Simulation summary

A (11-20)-oriented slab of Cu2SrBaSi2 (about 8 Å thick) was studied in vdW-DF3-opt2, where its work function φ equals 3.4 eV.